Simulation summary

When an In atom (bonded to 6 O; 2.64 Å from the defect) at an O vacancy (charge +2; the missing O was bonded to 2 In, 1 Ga and 1 Zn; nearest metals In at 2.3 Å, In at 2.6 Å, Zn at 2.7 Å, Ga at 2.7 Å and In at 3.4 Å) in amorphous 2:3:1 indium-gallium-zinc oxide is calculated with HSE06 on r2SCAN geometries (remark: such values missed their lab check, which had only other elements; a learned potential made the glass), the ¹¹⁵In quadrupolar coupling constant C_Q is 225 MHz.
When an In atom (bonded to 5 O; 3.15 Å from the defect) at an O vacancy (charge +2; the missing O was bonded to 2 In and 1 Ga; nearest metals In at 2.2 Å, In at 2.2 Å, Ga at 2.9 Å, In at 3.1 Å and Ga at 3.2 Å) in non-crystalline In-Ga oxide of metal composition In:Ga = 2:1 is calculated with LAK on r2SCAN geometries (remark: such values missed their lab check, which had only other elements; a learned potential made the glass), the ¹¹⁵In quadrupolar coupling constant C_Q is 130 MHz.
When an In atom (bonded to 5 O; 2.74 Å from the defect) at interstitial H (charge +1; as a hydroxyl; nearest metals In at 2.6 Å, Zn at 2.6 Å, In at 2.7 Å, In at 2.7 Å and In at 3.0 Å) in non-crystalline In-Zn oxide of metal composition In:Zn = 2:1 is calculated with r2SCAN (remark: such values missed their lab check, which had only other elements; a learned potential made the glass; includes a lasting rearrangement of the glass), the ¹¹⁵In quadrupolar coupling constant C_Q is -223 MHz and the asymmetry ηQ of the quadrupole coupling tensor is 0.65.
When an In atom (bonded to 7 O; to 6 O without the defect; 3.56 Å from the defect) at an O vacancy with one H 3.2 Å away (charge -1; as H on metal; the missing O was bonded to 3 In and 1 Ga; the metals nearest to the vacant site are Ga at 1.7 Å, In at 1.8 Å, In at 2.5 Å, Ga at 3.6 Å and Ga at 3.7 Å) in non-crystalline In-Ga oxide of metal composition In:Ga = 1:1 is calculated with LAK on r2SCAN geometries (remark: such values missed their lab check, which had only other elements; a learned potential made the glass; metals trap two of the electrons, and in HSE06 such forms are almost never as stable as charge +1), the ¹¹⁵In quadrupolar coupling constant C_Q is 219 MHz.
When an In atom (bonded to 6 O; 3.90 Å from the defect) at an O vacancy holding one H (charge -1; as H on metal; the missing O was bonded to 1 Ga and 2 Zn; nearest metals Zn at 1.6 Å, Ga at 1.7 Å, Zn at 2.1 Å, Zn at 3.2 Å and Ga at 3.3 Å) in amorphous In-Ga-Zn oxide (In:Ga:Zn = 1:1:2) is calculated with HSE06 on r2SCAN geometries (remark: such values missed their lab check, which had only other elements; a learned potential made the glass; it may ionize in a larger cell; metals trap two of the electrons, and in HSE06 such forms are almost never as stable as charge +1; the sign means little, as η is near 1), the ¹¹⁵In quadrupolar coupling constant C_Q is -138 MHz.
When an In atom (bonded to 5 O; 3.51 Å from the defect) at an O vacancy holding one H (charge -1; as H on metal; the missing O was bonded to 2 In and 1 Ga; nearest metals Ga at 1.9 Å, In at 2.3 Å, In at 2.3 Å, In at 3.3 Å and In at 3.5 Å) in amorphous 3:2:1 indium-gallium-zinc oxide is calculated with LAK on r2SCAN geometries (remark: such values missed their lab check, which had only other elements; a learned potential made the glass; it may ionize in a larger cell; metals trap two of the electrons, and in HSE06 such forms are almost never as stable as charge +1), the ¹¹⁵In quadrupolar coupling constant C_Q is 191 MHz.
When an In atom (bonded to 5 O; 2.81 Å from the defect) at interstitial H (charge -1; as a hydroxyl; nearest metals Ga at 2.5 Å, Ga at 2.5 Å, Ga at 2.5 Å, Ga at 2.6 Å and In at 2.8 Å) in non-crystalline In-Ga oxide of metal composition In:Ga = 1:2 is calculated with HSE06 on r2SCAN geometries (remark: such values missed their lab check, which had only other elements; a learned potential made the glass; metals trap two of the electrons, and in HSE06 such forms are almost never as stable as charge +1; includes a lasting rearrangement of the glass; the sign means little, as η is near 1), the ¹¹⁵In quadrupolar coupling constant C_Q is 315 MHz.
We ran r2SCAN on an In atom (with a share of the trapped electrons; neighbours O at 2.06, 2.21 and 2.33 Å; nearest metal Ga at 2.70 Å; 2.45 Å from the defect) at interstitial H (charge -1; as a hydroxyl; nearest metals Zn at 2.3 Å, Zn at 2.4 Å, In at 2.4 Å, Zn at 2.5 Å and Ga at 3.3 Å) in amorphous In-Ga-Zn oxide (In:Ga:Zn = 2:1:2) (remark: such values missed their lab check, which had only other elements; a learned potential made the glass; it may ionize in a larger cell; metals trap two of the electrons, and in HSE06 such forms are almost never as stable as charge +1) and found that its ¹¹⁵In quadrupolar coupling constant C_Q is -381 MHz and its asymmetry ηQ of the quadrupole coupling tensor is 0.43.
We ran LAK on r2SCAN geometries on an In atom (with a share of the trapped electrons; neighbours O at 2.16, 2.26, 2.28 and 2.29 Å; nearest metal In at 2.86 Å; 1.73 Å from the defect) at an O vacancy with one H 2.1 Å away (charge -1; as H on metal; the missing O was bonded to 3 In; the metals nearest to the vacant site are In at 1.7 Å, In at 1.8 Å, In at 2.2 Å, In at 3.6 Å and In at 3.9 Å) in non-crystalline In-Zn oxide of metal composition In:Zn = 5:1 (remark: such values missed their lab check, which had only other elements; a learned potential made the glass; the structure isn't a minimum in HSE06; metals trap two of the electrons, and in HSE06 such forms are almost never as stable as charge +1; the sign means little, as η is near 1) and found that its ¹¹⁵In quadrupolar coupling constant C_Q is -175 MHz and its asymmetry ηQ of the quadrupole coupling tensor is 0.79.
When an In atom (bonded to 6 O; 3.83 Å from the defect) at an O vacancy (charge +2; the missing O was bonded to 4 In; nearest metals In at 2.1 Å, In at 2.2 Å, In at 2.4 Å, In at 2.6 Å and In at 3.5 Å) in non-crystalline In-Ga oxide of metal composition In:Ga = 3:1 is calculated with r2SCAN (remark: such values missed their lab check, which had only other elements; a learned potential made the glass; the structure isn't a minimum in HSE06), the ¹¹⁵In quadrupolar coupling constant C_Q is 302 MHz and the asymmetry ηQ of the quadrupole coupling tensor is 0.51.
We ran LAK on r2SCAN geometries on an In atom (bonded to 4 O at 2.04 to 2.12 Å) (the lower in coupling of 2 such) in amorphous In2O3 (defect-free, quenched sample 7) (remark: such values missed their lab check, which had only other elements; a learned potential made the glass) and found that its ¹¹⁵In quadrupolar coupling constant C_Q is 157 MHz.
When an In atom (bonded to 6 O at 2.10 to 2.21 Å) in amorphous 4:1:1 indium-gallium-zinc oxide (defect-free, quenched sample 7) is calculated with r2SCAN with semicore states (remark: such values missed their lab check, which had only other elements; a learned potential made the glass), the ¹¹⁵In quadrupolar coupling constant C_Q is -96 MHz.
We ran LAK on r2SCAN geometries on an In atom (bonded to 6 O; to 5 O without the defect; 2.75 Å from the defect) at interstitial H (charge -1; as a hydroxyl; nearest metals Ga at 2.6 Å, Ga at 2.7 Å, In at 2.7 Å, In at 2.8 Å and In at 3.2 Å) in amorphous In-Ga-Zn oxide (In:Ga:Zn = 3:1:1) (remark: such values missed their lab check, which had only other elements; a learned potential made the glass; metals trap two of the electrons, and in HSE06 such forms are almost never as stable as charge +1) and found that its ¹¹⁵In quadrupolar coupling constant C_Q is -144 MHz.
We ran HSE06 on r2SCAN geometries on an In atom (neighbours O at 2.10, 2.11, 2.15, 2.27 and 2.41 Å; H at 1.90 Å; nearest metal In at 3.17 Å; 1.9 Å from the defect) at an O vacancy holding one H (charge -1; as H on metal; the missing O was bonded to 2 In and 2 Zn; nearest metals In at 2.2 Å, In at 2.3 Å, Zn at 2.4 Å, Ga at 2.9 Å and Zn at 3.0 Å) in amorphous In-Ga-Zn oxide (In:Ga:Zn = 2:1:3) (remark: such values missed their lab check, which had only other elements; a learned potential made the glass; it may ionize in a larger cell; metals trap two of the electrons, and in HSE06 such forms are almost never as stable as charge +1; the sign means little, as η is near 1) and found that its ¹¹⁵In quadrupolar coupling constant C_Q is -155 MHz and its asymmetry ηQ of the quadrupole coupling tensor is 0.93.
We ran LAK on r2SCAN geometries on an In atom (bonded to 5 O; 3.68 Å from the defect) at an O vacancy holding two H (charge 0; as two H on metals; the missing O was bonded to 2 In and 2 Zn; nearest metals Zn at 2.0 Å, In at 2.1 Å, Zn at 2.5 Å, In at 2.7 Å and In at 3.4 Å) in non-crystalline In-Zn oxide of metal composition In:Zn = 1:1 (remark: such values missed their lab check, which had only other elements; a learned potential made the glass; the structure isn't a minimum in HSE06) and found that its ¹¹⁵In quadrupolar coupling constant C_Q is 126 MHz.
When an In atom (bonded to 4 O; 3.85 Å from the defect) at an O vacancy with one H 2.6 Å away (charge -1; as H on metal; the missing O was bonded to 3 In; the metals nearest to the vacant site are In at 1.7 Å, In at 1.8 Å, In at 2.3 Å, In at 3.1 Å and Ga at 3.4 Å) in amorphous In-Ga-Zn oxide (In:Ga:Zn = 2:1:1) is calculated with LAK on r2SCAN geometries (remark: such values missed their lab check, which had only other elements; a learned potential made the glass; it may ionize in a larger cell; metals trap two of the electrons, and in HSE06 such forms are almost never as stable as charge +1), the ¹¹⁵In quadrupolar coupling constant C_Q is 145 MHz.